DFT results

## La2Ir3AgSb4 (space group P-4m2)
DFT-r2SCAN results
length of lattice vector a: 4.635 Å
cell length c: 10.50 Å

## Ni5Ge3 (space group P63/mcm)
DFT-r2SCAN results
length of lattice vector a: 6.850 Å
cell length c: 4.833 Å

## In5Ga2Sb7 (space group I-4m2)
DFT-r2SCAN results
length of lattice vector a: 4.547 Å
cell length c: 45.18 Å

## hexagonal LiO, As substituting for O, 25% As substitution
DFT-r2SCAN results
length of lattice vector a: 3.124 Å
cell length c: 9.883 Å
mean distance between the dopant and the closest atom: 1.737 Å
per-atom volume change ΔV/V_0: 31.18 %

## Na4BrI3 (space group Pm-3m), Te substituting for I, 1 in 12
DFT-r2SCAN results
length of lattice vector a: 6.345 Å
average bond length at the dopant site (6 nearest neighbors): 3.197 Å
per-atom volume change ΔV/V_0: 0.259 %

## LaIrAl6 (space group P4/mmm), Ba substituting for La, sublattice concentration 1/4
DFT-r2SCAN results
length of lattice vector a: 4.310 Å
cell length c: 8.465 Å
average bond length at the dopant site (16 nearest neighbors): 3.468 Å
per-atom volume change ΔV/V_0: 1.386 %

## Hf3Ti2In (space group Cmmm)
DFT-r2SCAN results
length of lattice vector a: 4.340 Å
unit-cell parameter b: 13.36 Å
cell length c: 4.216 Å
crystal density: 10.14 g/cm3
average nearest-neighbor distance ⟨d_NN⟩: 2.984 Å
minimum distance between any two atoms: 2.961 Å

## RuO2 (space group C2/m), N substituting for O (site 1 of 3), sublattice concentration 1/24
DFT-r2SCAN results
length of lattice vector a: 14.01 Å
unit-cell parameter b: 3.058 Å
cell length c: 4.674 Å
average bond length at the dopant site (3 nearest neighbors): 1.890 Å
per-atom volume change ΔV/V_0: 0.041 %

## CaMgS2 (space group Pmmn)
DFT-r2SCAN results
length of lattice vector a: 3.848 Å
unit-cell parameter b: 4.884 Å
cell length c: 9.160 Å
crystal density: 2.479 g/cm3
average nearest-neighbor distance ⟨d_NN⟩: 2.521 Å
average bond length from Mg to its 5 closest atoms: 2.480 Å

## MgSc3Ni8 (space group Cm)
DFT-r2SCAN results
length of lattice vector a: 8.348 Å
unit-cell parameter b: 4.819 Å
cell length c: 8.360 Å

## CuHg2BSe4 (space group C2)
DFT-r2SCAN results
length of lattice vector a: 8.175 Å
unit-cell parameter b: 10.77 Å
cell length c: 5.781 Å
crystal density: 7.302 g/cm3
average nearest-neighbor distance ⟨d_NN⟩: 2.277 Å
mean nearest-neighbour distance of Se: 2.082 Å

## MnAlSi (space group Pnma)
DFT-r2SCAN results
length of lattice vector a: 6.014 Å
unit-cell parameter b: 3.022 Å
cell length c: 7.819 Å

## SbS2 (space group C2/m), Te substituting for S (site 1 of 4), 12.5% Te substitution
HSE06+D3 results
length of lattice vector a: 15.27 Å
unit-cell parameter b: 3.957 Å
cell length c: 12.07 Å
average bond length at the dopant site (3 nearest neighbors): 2.914 Å
per-atom volume change ΔV/V_0: 6.097 %

## InSb-I
DFT-PBEsol results
length of lattice vector a: 6.520 Å
experiment: a = 6.48 Å (cubic)

## AlB3P2As2 (space group P3m1)
DFT-r2SCAN results
length of lattice vector a: 3.404 Å
cell length c: 11.66 Å
crystal density: 3.851 g/cm3
average nearest-neighbor distance ⟨d_NN⟩: 2.058 Å
minimum distance between any two atoms: 1.978 Å

## AgCu4Al3 (space group Pmma), Pb substituting for Ag, 1 in 4
DFT-r2SCAN results
length of lattice vector a: 8.523 Å
unit-cell parameter b: 5.667 Å
cell length c: 4.527 Å
average bond length at the dopant site (12 nearest neighbors): 2.820 Å
per-atom volume change ΔV/V_0: 2.784 %